La-doped wurtzite AlN with La on 8.33% of cation sites, (0001) film at 0% biaxial strain, one quasi-random Al44La4N48 cell, single domain by r²SCAN+rVV10 (remark: not checked against measurements) → elastic modulus C11 337 GPa, elastic modulus C12 137 GPa, elastic modulus C13 109 GPa, elastic modulus C33 337 GPa, elastic modulus C44 98 GPa
perovskite-type SrTiO$_{3}$ in which barium replaces 5 of the strontium atoms in 8 formula units, one quasi-random cell, stress-free, space group Cm, pseudocubic axes a ≤ b ≤ c by GGA-PBEsol (remark: not checked against measurements) → a 3.951 Å, b-axis length 3.954 Å, unit-cell dimension c 3.954 Å, V per formula unit 61.78 Å3, average cation–anion–cation bond angle between linked octahedra 173.4 deg, maximum deviation of the cell angles from 90° 0.1 deg
gaseous AlEt2Cl⁺, doublet, cation of: chlorodiethylaluminium by ωB97X-D3(BJ) → Hirshfeld charge of the aluminum atom 0.67 e, least positive Hirshfeld charge on one ethyl ligand 0.06 e, most positive Hirshfeld charge on one ethyl ligand 0.38 e, Hirshfeld charge of the chlorine atom -0.10 e, unpaired spin population on aluminum from Hirshfeld analysis 0.12, lowest Hirshfeld spin population on one ethyl ligand 0.15
low-density non-crystalline InGaZnO$_{4}$ (mass density 4.75 g/cm³), O atom (neighbours Ga at 1.81 Å (which has 3 O), Zn at 1.91 Å (4 O), In at 2.08 Å (5 O); 3.01 Å from the defect) at an O vacancy (charge +1; the missing O was bonded to 1 In and 2 Ga; nearest metals In at 1.8 Å, Ga at 1.8 Å, Ga at 2.8 Å, Ga at 3.2 Å and Zn at 3.6 Å) by HSE06 on r²SCAN geometries (remark: a learned potential made the glass; this form is never the stable one in HSE06) → s-projected atomic spin population (PAW sphere) 0.005 electrons, p-projected spin density integrated over the atomic PAW sphere 0.047 electrons